Compound; Symmetry; Method; Calculated bandgap energy [eV]
Na2ZnHfO4; No. 12; LDA; 2.9